1. Ni$_{4}$SiGe$_{3}$ in Pm, no. 6, under uniaxial strain of +1.5% in the [100] direction: r2SCAN mean atomic volume 13.0 Å3/atom
2. Mn$_{4}$WVCr$_{2}$ in R$\bar{3}$m, no. 166: LDA mean density of states in a window of roughly ±0.2 eV centred on E$_{F}$ 1.343 states/eV per atom
3. zirconium silicate (ZrSiO$_{4}$) in F$\bar{4}$3m, no. 216: rigid-ion Morse (force field) Γ-point frequency of the computational cell's topmost phonon branch 1073 1/cm
4. Hf2Cr3Ru in P63/mmc: PBE mean atomic volume 15.2 Å3/atom